First-principles data

Task: estimate the r²SCAN result for barium indium oxide (BaInO3) (Pm-3m, no. 221).
Answer: pressure coefficient of the highest-frequency mode 10.3 cm-1/GPa, Grueneisen coefficient of the highest-lying vibrational mode 2.02, minimum Grüneisen coefficient of vibrational modes with wavenumbers of at least 50 cm-1 0.23 and bulk modulus (K) 117 GPa